- B3Ga2InN3P3 in P31m: DFT-PBE crystal density 4.601 g/cc, average distance from each atom to its closest neighbor 1.801 angstrom, a-axis lattice constant 5.655 angstrom, unit-cell parameter c 5.494 angstrom, In–neighbour distance averaged over the 3 closest atoms 2.181 angstrom, Ga–neighbour distance averaged over the 3 closest atoms 1.968 angstrom
- Hf2S5Se5Sn3 in P3m1: PBE+D3(BJ) crystal density 5.931 g/cc, average distance from each atom to its closest neighbor 2.622 angstrom, a-axis lattice constant 3.716 angstrom, unit-cell parameter c 29.70 angstrom, Hf–neighbour distance averaged over the 6 closest atoms 2.592 angstrom
- HfZrNb2O8 in I-42m: DFT-PBEsol crystal density 7.611 g/cc, average distance from each atom to its closest neighbor 2.048 angstrom, a-axis lattice constant 5.021 angstrom, unit-cell parameter c 10.10 angstrom, Zr–neighbour distance averaged over the 4 closest atoms 2.082 angstrom, Hf–neighbour distance averaged over the 4 closest atoms 2.051 angstrom
- Al6As4SbP in C222: DFT-r2SCAN crystal density 3.626 g/cc, average distance from each atom to its closest neighbor 2.447 angstrom, a-axis lattice constant 5.729 angstrom, unit-cell edge length b 17.14 angstrom, unit-cell parameter c 5.728 angstrom, Sb–neighbour distance averaged over the 4 closest atoms 2.612 angstrom